| crystal | symmetry | system | method | remark | result |
|---|---|---|---|---|---|
| amorphous multicomponent oxide with In, Ga and Zn cations in a mole ratio of 10:1:1 | - | Ga atom (bonded to 4 O; 1.97 Å from the defect) at an O vacancy (charge +2; the missing O was bonded to 3 In and 1 Ga; nearest metals Ga at 2.0 Å, In at 2.3 Å, In at 2.4 Å, In at 2.9 Å and In at 3.5 Å) | r2SCAN meta-GGA | such values missed their lab check; a learned potential made the glass; includes a lasting rearrangement of the glass; the sign means little, as η is near 1 | nuclear quadrupole coupling constant C_Q of ⁷¹Ga -14.6 MHz; asymmetry ηQ of the quadrupole coupling tensor 0.90 |
| adsorbate-free monoclinic ZrO2(-111) surface | - | ordered monolayer of the phosphonic acid C11H23O3P (R-PO(OH)2 → RPO3H* + H*, R = undec-10-enyl, H* on a surface anion), surface density 2.25 molecules per nm², 1 in each cell | rev-vdW-DF2 | this kind of calculation missed its lab check; such changes were mostly too negative; protons moved, so the layer isn't quite the equation's product | vacuum level shift ΔE_vac on coating, excluding band bending -0.89 eV |
| α-As2Te3 | C2/m | Nb on As's site, on the 4i site with 6 Te neighbours at a mean 2.87 Å | r2SCAN+rVV10 | - | dNN(Nb–Te) at q = +2 2.64 Å; off-centre displacement of the Nb atom at charge +2 0.05 Å; dNN(Nb–Te) at q = +1 2.77 Å; off-centre displacement of the Nb atom at charge +1 0.13 Å; dNN(Nb–As) at q = -2 2.60 Å; off-centre displacement of the Nb atom at charge -2 0.65 Å |
| a-Ga-Zn-O (cation ratio Ga:Zn = 1:1) | - | O atom (bonded to 1 Ga and 3 Zn; 2.54 Å from the defect) at interstitial H (charge -1; as H on metal; nearest metals Zn at 1.6 Å, Ga at 1.8 Å, Zn at 2.4 Å, Ga at 3.0 Å and Zn at 3.1 Å) | r2SCAN meta-GGA | not checked against measurements; a learned potential made the glass; usually not the lowest form at this charge; without the cell's charged background, about 0.2 eV higher per unit of positive charge; with the core hole its sign may differ | initial-state chemical shift of the O 1s binding energy from its mean in the defect-free film -0.18 eV; initial-state O 1s core-level binding energy shift relative to the same atom in the defect-free structure -0.38 eV |
| gaseous BrCN | - | name: cyanogen bromide | binary-encounter-Bethe (BEB) theory on G0W0 levels//ωB97X-D3(BJ) | not checked against measurements | total ionization cross section at an incident electron energy of 12 eV 0.00352 Å²; total ionization cross section at an incident electron energy of 15 eV 0.641 Å²; total ionization cross section at an incident electron energy of 20 eV 2.24 Å²; total ionization cross section at an incident electron energy of 30 eV 4.49 Å²; total ionization cross section at an incident electron energy of 50 eV 6.40 Å²; total ionization cross section at an incident electron energy of 70 eV 6.83 Å² |
| bare AlN(10-10) | - | band of the antisymmetric deformation of CH3 bonded to N (mixed with the umbrella of CH3 bonded to N; 17 modes per cell) at the reacting site after the step Hf(NMe2)4 → Hf(NMe2)3* + NMe2*, 0.9 nm² cell | r2SCAN+rVV10 | the product may have lower forms | ω_harm (lowest mode of the band) 1435 1/cm; ω_harm (highest mode of the band) 1516 1/cm; harmonic frequency ω seen with the IR field perpendicular to the surface plane 1497 1/cm; ω_harm (E ∥ surface) 1474 1/cm |
| MgZnSe2 | P-4m2 | carbon replacing magnesium (C_Mg), chemically ordered alloy | HSE06 hybrid DFT | - | dNN(C–Se) at q = +2 2.03 Å; off-centre displacement of the C atom at charge +2 0.02 Å; dNN(C–Se) at q = +1 1.93 Å; off-centre displacement of the C atom at charge +1 0.61 Å; dNN(C–Se) at q = 0 1.68 Å; off-centre displacement of the C atom at charge 0 2.58 Å |
| ligand-exchange equilibrium [Ge(OH)5]⁻ + C6H6O ⇌ [Ge(C6H5O)(OH)4]⁻ + H2O in water | - | ligand, in any protonation state: phenolate | r2SCAN-D4/SMD//B3LYP-D4 with 12 explicit outer waters | not checked against measurements, and ωB97M-V/SMD's mean absolute error on binding constants is 2.5 log units | log Keq at 25 °C 0.3 |
| (110)-oriented AlAs surface, otherwise free of adsorbates | - | reaction Cl* + H* → HCl(g) (recombinative desorption) at two top atoms that face each other across a trough (Al-Cl and As-H), computational cell spanning 1.36 nm^2 | r2SCAN+rVV10 | not checked against measurements | reaction energy to the separated products 1.53 eV |
| oxygen-vacancy–chlorine complex near the interface of Al2O3-capped cation-terminated In0.5Ga0.5As(001) | - | 0.1 Å beneath interface 1 in In0.5Ga0.5As, upper cation-terminated (001) In0.5Ga0.5As–Al2O3 interface | TASK | one site in one model; shallow levels aren't counted; includes a wider rearrangement of the stack; its depth differs with its charge | stable defect charge at EF − EV = 0, with EV that of In0.5Ga0.5As 1 e; thermodynamically stable charge state at EF = E_CBM in In0.5Ga0.5As -1 e |
| a-In-Zn-O (cation ratio In:Zn = 1:2) | - | O atom (bonded to 2 In and 2 Zn; 3.64 Å from the defect) at interstitial H (charge -1; as a hydroxyl; nearest metals Zn at 2.3 Å, Zn at 2.4 Å, In at 2.8 Å, Zn at 3.0 Å and In at 3.0 Å) | r2SCAN meta-GGA | such values missed their lab check; a learned potential made the glass; it may ionize in a larger cell; metals trap two of the electrons, and in HSE06 such forms are almost never as stable as charge +1; the sign means little, as η is near 1 | NQCC C_Q for ¹⁷O -1.98 MHz; asymmetry ηQ of the quadrupole coupling tensor 0.90 |
| Zr on W's site in amorphous W39Si23N38 | - | mean over sites | r2SCAN meta-GGA | a learned potential made the glass | q_Bader(Zr) 1.69 e; Bader volume of Zr 12.6 Å^3; μ(Zr) 0 Bohr magnetons; nearest-neighbor distance of Zr 2.15 Å |
| reaction Co(tmeda)Cl2* → CoCl2* + tmeda* on Si-terminated CoSi2(111) | - | tmeda: tetramethylethylenediamine | harmonic transition-state theory on r2SCAN+rVV10//rev-vdW-DF2 | the same calculation in rev-vdW-DF2 missed its lab check on barriers | log10 k_fwd (s⁻¹) at 200 °C 4.1; log10 k_fwd (s⁻¹) at 300 °C 5.7; log10 k_fwd (s⁻¹) at 400 °C 6.9 |
| added oxygen atom in amorphous Ru50Ti50 | - | 1 cell, minimum-energy site, neighbor distances d(Ti) = 1.94, 1.95, 1.97, 1.98 Å, excl. ZPE | RPBE on rescaled r2SCAN geometries | not checked against measurements; a learned potential made the glass | solution energy per atom at the energetically most favourable site, relative to spin-triplet O2(g) -3.88 eV |
| Si(SiH3)2(OH)-H + H2O (aqueous Si–H cleavage, H3PO4-assisted, Si cluster model) | - | explicit solvation by 3 further H2O, 1 mol dm⁻³ etchant, by an associative mechanism | ωB97M-V/C-PCM//B3LYP-D4 | this method missed its lab check | Gibbs energy of activation at 25 °C taken as the largest increase from the reactants or any preceding minimum 113.4 kJ mol⁻¹; decadic logarithm of the Eyring–Polanyi rate per bond in s⁻¹ at 25 °C with etchant at 1 mol dm⁻³ -7.1 |
| SiH2I/Si-terminated TaSi2(10-12) with an I precoverage of 6.5 nm⁻² | - | periodic surface cell of 1.53 square nanometres | optB88-vdW//rev-vdW-DF2 | the same calculation in rev-vdW-DF2 missed its lab check on clean surfaces; the surface itself rearranges; the layer rearranges into a higher form than its reference, and a lower one may exist; the search may have missed a lower arrangement of the layer | E_f [SiH4(g)/HI(g)/H2(g) reference] -0.20 eV; change in adsorbate binding energy from the clean surface (positive = weakened, negative = strengthened) 1.54 eV |
| K-doped polar orthorhombic HfO2 (Pca2₁) with K on 6.25% of cation sites and charge-compensating vacancies on 4.69% of O sites | - | zero stress, single Hf30K2O61 SQS, single domain, axis 1 ∥ long axis, axis 3 ∥ P (fluorite reference) | r2SCAN+rVV10 | the polar phase is strongly distorted | clamped-ion piezoelectric stress constant e33 0.33 C m⁻²; internal-strain contribution to the piezoelectric constant e33 -1.37 C m⁻²; clamped-ion elastic modulus C33 427 GPa |
| single Ni adatom at a type-A step edge (square microfacet) of Mg(0001) | - | - | r2SCAN+rVV10 | this method missed its lab check on metal adatoms; one such structure, met by chance | adsorption energy relative to the gas-phase atom after incorporation into or restructuring of the surface -4.443 eV |
| an N vacancy near the interface of pseudomorphic Al0.5Ga0.5N on GaN(0001) | - | 6.0 Å into the Al0.5Ga0.5N from interface 1, the Ga face, (0001), of GaN against Al0.5Ga0.5N, at a site bonded to 2 Al + 2 Ga | HSE06 hybrid DFT | one site in one model; one charge is only metastable; this method missed its lab check | energy of the +1/0 transition level relative to the valence-band edge of GaN 3.37 eV; trap depth below the GaN conduction band edge, +1/0 transition -0.16 eV; energy of the +1/0 transition level relative to the valence-band edge of Al0.5Ga0.5N 3.60 eV; trap depth below the Al0.5Ga0.5N conduction band edge, +1/0 transition 0.55 eV; energy of the 0/-1 transition level relative to the valence-band edge of GaN 3.65 eV; trap depth below the GaN conduction band edge, 0/-1 transition -0.44 eV |
| InAlP2 | P-4m2 | silicon replacing indium (Si_In) | HSE06 hybrid DFT | - | dNN(Si–P) at q = +1 2.30 Å; off-centre displacement of the Si atom at charge +1 0.03 Å; dNN(Si–P) at q = 0 2.30 Å; off-centre displacement of the Si atom at charge 0 0.01 Å |
| clean GaN(10-10) | - | ordered monolayer of the phosphonic acid C2H7O3P (R-PO(OH)2 → RPO3H* + H*, R = ethyl, H* on a surface anion), surface density 4.06 molecules per nm², 2 in each cell | rev-vdW-DF2 | this kind of calculation missed its lab check; protons moved, so the layer isn't quite the equation's product | z_max(molecules) − z_max(uncoated surface), excluding H atoms 4.8 Å |
| amorphous In-Ga-Zn oxide (In:Ga:Zn = 4:1:1) | - | O atom (bonded to 1 In and 3 Ga at 1.85 to 2.54 Å), defect-free, quenched sample 7 | LAK on r2SCAN geometries | such values missed their lab check; a learned potential made the glass; the sign means little, as η is near 1 | NQCC C_Q for ¹⁷O -3.11 MHz |
| amorphous SiOₓ with x = 1.75 (modelled as Si40O70) | - | one He atom | r2SCAN on r2SCAN+rVV10 geometries | not checked against measurements; the glass is a bond-switching model; in some cells a structure isn't fully relaxed | insertion energy at the most favorable site (from the gas phase, negative when bound, median across 5 cells) -0.01 eV |
| Si3N4 on the polar faces of GaN | - | N dangling bond (backed by two Si and one Ga) (charge 0; spin moment 1 μB; 1.1 Å into the amorphous Si3N4 from the interface at the Ga face (0001) of GaN; nearest its centre are N at 0.0 Å, Si at 1.8 Å and Si at 1.8 Å) in a stack | PBEsol on HSE06 geometries | atoms' shifts narrowly missed their lab check; one small model of the interface | defect-induced Si 2p BE shift in the initial-state approximation (one atom, 3.2 Å from the defect center) 0.09 eV |